DFT results

LDA predicts that Ca2YAgSe4 (P2/m) (remark: doubtful) has a mean electron effective mass of 0.39 electron masses. PBEsol gives ordered Ge0.7Si0.3 (#160) a mean electron effective mass of 0.21 electron masses. r2SCAN+D3(BJ) predicts that BiSbSe2Te (#11) has a mean electron effective mass of 0.15 electron masses. rVV10 predicts that Sn2PtS3Se3 (#8) (remark: doubtful) has a mean electron effective mass of 0.58 electron masses. PBEsol gives LuInOSe2 (#129) a mean electron effective mass of 0.12 electron masses. r2SCAN gives SrPtO3 (#63) a mean electron effective mass of 1.30 electron masses. r2SCAN+rVV10 predicts that Ga3Al4P6As (#160) has a mean electron effective mass of 0.34 electron masses. r2SCAN+D3(BJ) gives Bi4As2S3 (#164) a mean electron effective mass of 0.13 electron masses. HSE06 gives ordered FeAl1.5Ga0.5 (#5) a mean electron effective mass of 1.06 electron masses. LDA predicts that CsZnInF6 (#149) has a mean electron effective mass of 0.59 electron masses. HSE06+D3(BJ) gives ordered Ge0.5Sn0.5S1.5Se0.5 (#6) a mean electron effective mass of 0.34 electron masses. TASK gives GaAlBAs3 (C2221) a mean electron effective mass of 0.31 electron masses. r2SCAN predicts that In3TaS4 (#217) (remark: doubtful) has a mean electron effective mass of 0.88 electron masses. PBEsol predicts that Ba2C2Te (#12) (remark: doubtful) has a mean electron effective mass of 0.50 electron masses. r2SCAN+rVV10 gives TlCuS (#129) (remark: doubtful: the gap is so narrow that the bands may be inverted) a mean electron effective mass of 0.32 electron masses. LDA gives CaMg5Se6 (#12) a mean electron effective mass of 0.34 electron masses. r2SCAN predicts that Sr6S5Te (#12) (remark: doubtful) has a mean electron effective mass of 0.42 electron masses. r2SCAN predicts that indium orthoarsenate (InAsO4) (#88) has a mean electron effective mass of 0.23 electron masses. LDA predicts that LiYPdGe (#216) has a mean electron effective mass of 0.41 electron masses. PBEsol predicts that ordered Cs0.5K0.5CaAs (#99) has a mean electron effective mass of 0.24 electron masses. HSE06 predicts that BaPdF6 (Fm-3m) (remark: doubtful) has a mean electron effective mass of 1.23 electron masses. r2SCAN predicts that HfPd2O6 (#162) has a mean electron effective mass of 0.60 electron masses. HSE06 gives Hg4SnPb3S4 (P3m1) (remark: doubtful: it relaxed to a cell whose proportions differ from the given one's by over 8%) a mean electron effective mass of 0.26 electron masses. rVV10 predicts that Sn2Bi2Te5 (P-3m1) has a mean electron effective mass of 0.12 electron masses.